subsurface O interstitial at the Si-terminated (112) surface of tetragonal MoSi₂, least tightly bound of 4 adsorbed O per cell (4.8 per nm²), incorporated at its most favorable site up to 2.15 Å into the slab, with the others kept on the surface / rev-vdW-DF2 / vertical offset of O above the highest atoms of the clean substrate: -0.88 angstrom / minimum O–Si interatomic distance: 1.78 angstrom / distance between O and its nearest O neighbour in the adsorbed layer: 2.30 angstrom / QTAIM charge of O: -1.64 e
O_ad on the (111) face of Rh, 1.8 O atoms per nm², energetically preferred site / rev-vdW-DF2 / vertical offset of O above the highest atoms of the clean substrate: 1.28 angstrom / minimum O–Rh interatomic distance: 1.99 angstrom / QTAIM charge of O: -0.73 e
subsurface interstitial O under the Ni-terminated δ-Ni2Si(100) surface, axes b < a < c, the most weakly bound atom of an adsorbed layer of 9.6 O atoms/nm² (5 per cell), with the others left on the surface, most stable site up to 2.15 Å deep / rev-vdW-DF2 (remark: a host atom moved far off its site; metastable, as a structure with a displaced host atom lies lower) / vertical offset of O above the highest atoms of the clean substrate: -0.54 angstrom / minimum O–Si interatomic distance: 1.73 angstrom / minimum O–Ni interatomic distance: 1.87 angstrom / distance between O and its nearest O neighbour in the adsorbed layer: 2.43 angstrom / QTAIM charge of O: -1.23 e
the transition state for diffusion of O into the Ir(111) surface, the most weakly bound atom of an adsorbed layer of 10.3 O atoms/nm² (6 per cell), with the others left on the surface, between its most stable site on the surface and that up to 2.15 Å deep / rev-vdW-DF2 (remark: the saddle leads to a state with a displaced host atom) / vertical offset of O above the highest atoms of the clean substrate: 0.31 angstrom / minimum O–Ir interatomic distance: 1.98 angstrom / nearest O–O distance for the O atom: 2.42 angstrom / distance between O and its nearest O neighbour in the adsorbed layer: 2.42 angstrom / QTAIM charge of O: -0.82 e
O substituting for one Ru atom at a depth of 4.4 Å in Ru(101̄1), O shifts off the site during geometry optimization / rev-vdW-DF2 / vertical offset of O above the highest atoms of the clean substrate: -3.88 angstrom / off-site displacement of O: 0.99 angstrom / minimum O–Ru interatomic distance: 1.98 angstrom / QTAIM charge of O: -0.83 e / maximum host-atom displacement Δr_max: 0.07 angstrom
transition state for diffusion of O into the Ru/Si-terminated CsCl-type RuSi(110) surface, O coverage 1.4 atoms/nm², between the most stable surface site and the most stable subsurface site up to 2.15 Å deep / rev-vdW-DF2 / vertical offset of O above the highest atoms of the clean substrate: -1.05 angstrom / minimum O–Si interatomic distance: 1.78 angstrom / minimum O–Ru interatomic distance: 2.06 angstrom / QTAIM charge of O: -1.44 e
transition state for diffusion of O into the Si-terminated tetragonal WSi2(112) surface, between the most stable absorbed states of O at depths ≤ 2.15 Å and 2.15–4.3 Å, at 1.2 atoms/nm² / rev-vdW-DF2 / vertical offset of O above the highest atoms of the clean substrate: -3.09 angstrom / minimum O–Si interatomic distance: 1.81 angstrom / minimum O–W interatomic distance: 1.98 angstrom / QTAIM charge of O: -1.51 e
substitutional O at the Si site 3.0 Å below the Co/Si-terminated CoSi(100) surface, O shifts off the site during geometry optimization / rev-vdW-DF2 / vertical offset of O above the highest atoms of the clean substrate: -1.90 angstrom / off-site displacement of O: 1.43 angstrom / minimum O–Si interatomic distance: 1.76 angstrom / minimum O–Co interatomic distance: 1.86 angstrom / QTAIM charge of O: -1.24 e / maximum host-atom displacement Δr_max: 0.34 angstrom
subsurface interstitial O under the Si-terminated CoSi2(111) surface, the most weakly bound atom of an adsorbed layer of 10.1 O atoms/nm² (5 per cell), with the others left on the surface, most stable site up to 2.58 Å deep / rev-vdW-DF2 (remark: the layer reconstructs the surface, and other reconstructions may be lower; metastable, as a structure with a displaced host atom lies over 1 eV lower) / vertical offset of O above the highest atoms of the clean substrate: -2.11 angstrom / minimum O–Si interatomic distance: 1.68 angstrom / minimum O–Co interatomic distance: 1.97 angstrom / distance between O and its nearest O neighbour in the adsorbed layer: 2.62 angstrom / QTAIM charge of O: -1.57 e
O in place of one Si atom in the top plane of the Si-terminated NiSi2(111) surface, O relaxes off the site / rev-vdW-DF2 / vertical offset of O above the highest atoms of the clean substrate: -0.37 angstrom / off-site displacement of O: 1.04 angstrom / minimum O–Si interatomic distance: 1.66 angstrom / minimum O–Ni interatomic distance: 2.04 angstrom / QTAIM charge of O: -1.32 e / maximum host-atom displacement Δr_max: 0.12 angstrom
O substituting for one Al atom at a depth of 4.3 Å in Al/Rh-terminated RhAl(110), O shifts off the site during geometry optimization / rev-vdW-DF2 / vertical offset of O above the highest atoms of the clean substrate: -3.30 angstrom / off-site displacement of O: 1.43 angstrom / minimum O–Al interatomic distance: 1.80 angstrom / minimum O–Rh interatomic distance: 2.15 angstrom / QTAIM charge of O: -1.17 e / maximum host-atom displacement Δr_max: 0.23 angstrom
O in place of one Ta atom 4.6 Å below the Ta(110) surface, O relaxes off the site / rev-vdW-DF2 / vertical offset of O above the highest atoms of the clean substrate: -4.63 angstrom / off-site displacement of O: 1.54 angstrom / minimum O–Ta interatomic distance: 2.12 angstrom / QTAIM charge of O: -1.30 e / maximum host-atom displacement Δr_max: 0.36 angstrom